Calculated properties

| Compound | Space group | Case | Functional | Remark | Result |
|---|---|---|---|---|---|
| amorphous In-Zn oxide (In:Zn = 5:1) | - | In atom (bonded to 5 O; 3.78 Å from the defect) at interstitial H (charge +1; as a hydroxyl; nearest metals Zn at 2.3 Å, In at 2.4 Å, In at 2.4 Å, In at 2.6 Å and In at 3.7 Å) | DFT-r2SCAN | such values missed their lab check, which had only other elements; a learned potential made the glass; the sign means little, as η is near 1 | ¹¹⁵In NQCC (C_Q) 309 MHz; electric-field-gradient (EFG) asymmetry η 0.93 |
| F-terminated α-Al2O3(0001) (10.2 F/nm²) | - | ligand transfer F* + Al(CH3)3 → CH3* + AlF(CH3)2, which hands CH3 to a top Al atom (originally bonded to 2 O and 2 F; already with 1 CH3 in place of as many F), 1.37 nm² supercell | r2SCAN+rVV10 | not checked against measurements; the ligand ends on another atom; the starting surface has a lower form | energy of the separated products relative to the separated reactants -0.39 eV |
| Cu (copper) | Fm-3m | ordered alloy with bismuth at a site fraction x = 1/16 on the copper sublattice, neutral Cu15Bi cell of space group Im-3m, uniaxial tension along [110], other stress components relaxed | DFT-r2SCAN | - | lateral strain in the [001] direction at 8.1% elongation -8.0 %; lateral strain in the [001] direction at 8.8% elongation -8.8 %; lateral strain in the [001] direction at 10% elongation -10.9 % |
| a-GaZnO (Ga:Zn = 5:1) | - | O atom (bonded to 3 Ga; 3.92 Å from the defect) at an O vacancy holding two H (charge 0; as two H on metals; the missing O was bonded to 3 Ga; nearest metals Ga at 1.9 Å, Ga at 2.1 Å, Ga at 2.6 Å, Ga at 3.0 Å and Ga at 3.4 Å) | DFT-r2SCAN | not checked against measurements; a learned potential made the glass; with the core hole its sign may differ | initial-state O 1s core-level binding energy shift relative to the O average in the defect-free film -0.40 eV; initial-state O 1s core-level binding energy shift relative to the same atom in the defect-free structure 0.01 eV |
| metal-insulator-metal stack (amorphous Al2O3, Mo(110) electrodes, O excess of 6.2 atoms/nm²) | - | Mo atom (bonded to 1 H at 1.85 Å and 10 Mo at 2.62 to 3.16 Å; bonded to the added H; 2.0 Å into the electrode from the electrode's outer plane) at interstitial H (3.3 Å into the electrode from the electrode's outer plane) in a stack | r2SCAN ΔSCF | atoms' shifts narrowly missed their lab check; one small model of the interface; the stack has a lower, rebuilt form | Mo 3d core-level shift relative to the same atom in the defect-free structure -0.05 eV |
| Mo(110) with no preadsorbed species | - | band of the C-H stretch of CH2 bonded to two Mo and N (the higher in wavenumber of 2 such; one mode per cell) at the reacting site after the step NMe2* → MeN=CH2* + H* (earlier: NMe2 is adsorbed alone), 1.1 nm² surface cell | r2SCAN+rVV10 | the product may have lower forms | average interatomic distance in the bonds that stretch 1.100 Å; Cartesian interatomic force constant along the bond 28.4 eV/Å² |
| conversion of surface-bound cyclo[CCHCH2CH2CHCHCH2CH] to cyclo[CCH2CH2CHCCHCH2CH] by O adatoms, with OH* as co-product, on Pt(111) | - | - | optB88-vdW//rev-vdW-DF2 | not checked against measurements | energy of reaction with all species adsorbed separately -0.18 eV |
| substitutional F at the O site in a-InGaZnO with In:Ga:Zn = 2:1:2 | - | total charge +1, fluoride configuration, F bonded 2.06 Å from one In and 2.15 Å from another | DFT-r2SCAN | a learned potential made the glass | highest harmonic vibrational frequency of the defect atoms (host fixed) 496 1/cm; Bader charge of that F -0.79 e |
| a-InZnO (In:Zn = 1:1) | - | O atom (bonded to 1 In and 2 Zn; 3.08 Å from the defect) at an O vacancy (charge 0; the missing O was bonded to 1 In and 2 Zn; nearest metals Zn at 1.7 Å, In at 1.8 Å, Zn at 2.3 Å, Zn at 3.4 Å and Zn at 3.5 Å) | DFT-r2SCAN | such values missed their lab check; a learned potential made the glass; the structure isn't a minimum in HSE06 | ¹⁷O QCC (C_Q) 4.67 MHz; electric-field-gradient (EFG) asymmetry η 0.52 |
| rutile GeO2 | P42/mnm | Al on Ge's site next to interstitial H, charge 0, C1 symmetry, local vibrational mode: the 3rd highest of 4, a bend or wag of H across its bond to O | DFT-r2SCAN | may lie within the host's longitudinal optical band | Δω_harm (¹⁶O → ¹⁸O at an O site 0.98 Å from the defect H) -4.5 1/cm |
| wurtzite GaN | P63mc | Ca on Ga's site next to Sc on Ga's site, charge 0, spin 1/2, about C1 symmetry, nucleus: Ga with 4 N at 1.92 to 1.99 Å, 1.99 Å from the atom with the most spin | DD-PBE0 on HSE06 geometries | - | C_Q(⁶⁹Ga) 25.4 MHz; net spin within the atom's Voronoi cell -0.005 electrons |
| initially bare ZrN(100) after replacing 1.2 N per nm² with O | - | 0.84 nm² supercell | r2SCAN+rVV10 | from a provisional projection | ⟨ICOHP⟩ of O–Zr bonds, added O bound to 5 Zr -2.49 eV; mean oxygen–zirconium bond order (ICOBI) for added oxygen bound to 5 Zr 0.32 |